DFT results

Formula	Space group	System	measured	Method	Remark	Result
CsAuO	Cmcm	-	-	GGA-PBEsol	-	average high-frequency dielectric constant 4.033
CaZrO₃	P4mm	-	CaZrO3 (perovskite type, Pnma): density = 4.621 g/cm³ (X-ray cell volume)	GGA-PBEsol	-	mass density 4.244 g/cm³; avg. NN distance r_NN 2.088 angstrom; cell length a 4.032 angstrom; unit-cell edge length c 4.316 angstrom; ⟨d_NN⟩ (Ca site, 4-fold coordination) 2.397 angstrom
Pb₃SnTi₂O₉	Cm	-	-	HSE	-	calculated band-gap energy 3.55 eV
LuScSi2S7	C2	at 8 GPa	-	r²SCAN	-	conduction-band effective mass 0.73 m_e
GeSi₃O₈	P3	-	-	r²SCAN	-	calculated band-gap energy 5.45 eV
NaCuO	I4/mmm	-	-	PBEsol+U	-	conduction-band effective mass 0.62 m_e
MgGeO₃	P4mm	-	-	LDA	-	conduction-band effective mass 0.25 m_e
PbCd₄S₄Se	I4̄m2	-	-	LDA	-	formation energy from the elements -0.56 eV/atom
Co₂NiSi₆	Immm	+1.5% uniaxial strain along [001]	-	GGA-PBEsol	-	DOS near E_F (about ±0.2 eV) 0.237 states/eV per atom; strain energy E_s 2.034 meV per atom; uniaxial stress (tension positive) 3.441 GPa
TiHfO₄	Cmmm	+1.6% biaxial strain in the (001) plane	-	GGA-PBEsol	-	largest O–ligand distance in the first coordination shell 2.124 angstrom; out-of-plane strain ε_⊥ for the (001) orientation -0.984 %
MoIrSi	F4̄3m	-	-	GGA-PBE	without LO-TO splitting	highest optical phonon frequency at Γ 284 cm⁻¹
BaSrTi₂O₆	R3m	-	-	GGA-PBEsol	-	cell length a 5.584 angstrom; unit-cell edge length c 13.71 angstrom; mass density 5.605 g/cm³; avg. NN distance r_NN 2.063 angstrom; minimum distance from Ti to its nearest neighbors 1.897 angstrom; largest Ti–ligand distance in the first coordination shell 2.061 angstrom